Calculated properties

LDA gives monoclinic Pt3Hg2Zn2 in C2/m a formation energy of -0.27 eV/atom.
r2SCAN predicts that the (010) surface of Bi9AuNb4W4O36 in Pm (on: cation) has an adsorption energy of NH3 on a metal or metalloid ion of -1.72 eV.
r2SCAN predicts that TlAsTeO6 in Imma has a net magnetic moment of 0.00 μB/atom.
HSE06 predicts that monoclinic Cs2NaYBr6 in P21/c has a computed least direct gap of 5.51 eV.
r2SCAN+rVV10, against HSE06's band edges gives a H_i center in tetragonal GaAl5Sb4As2 in P-4m2 a defect's donor level, below the conduction-band bottom of 1.09 eV, a defect's acceptor level, above the valence-band top of 0.38 eV, a defect's deepest level, from the nearer band edge of 0.38 eV and a formation energy of interstitial H⁺ at the valence-band top of 1.47 eV.
r2SCAN predicts that orthorhombic LiZn2GaO4 in Pmn21 has a net magnetic moment of 0.00 μB/atom.
r2SCAN+D4 gives LuI2 in P-3m1 a net magnetic moment of 0.00 μB/atom.
r2SCAN+rVV10 gives the (0001) surface of MgNiO3 in R-3 (atoms: as cut) a semilocal ionisation energy of 2.86 eV and a semilocal electron affinity of 1.23 eV.
HSE06 predicts that tetragonal SrLaAlGeO6 in P4/nmm has a computed least direct gap of 5.19 eV and a computed band gap with spin-orbit coupling of 5.19 eV.
r2SCAN+rVV10 gives cubic Cu3PaTe4 (1 0 0) in P-43m (remark: may be polar) a surface energy of 0.48 J/m2.
r2SCAN gives CsCl-type NiGa (1 1 0) (no spin) a surface energy of 1.22 J/m2.
r2SCAN gives monoclinic Th2MoO4(AsO4)2 in C2/c a formation energy of -2.53 eV/atom.
r2SCAN gives rhombohedral LiCa3FeO6 in R-3c a bulk modulus of 123 GPa.
r2SCAN gives trigonal Ni3Ga2GeSi3 (11-20) in P3m1 (no spin) a surface energy of 1.25 J/m2.
r2SCAN+rVV10 gives tetragonal Na2ZnSiSe3S in P-4m2 a volume of 21.5 Å³/atom.
r2SCAN+rVV10 gives tetragonal MgBeTe2 (1 1 4) in I-42d a surface energy of 0.65 J/m2.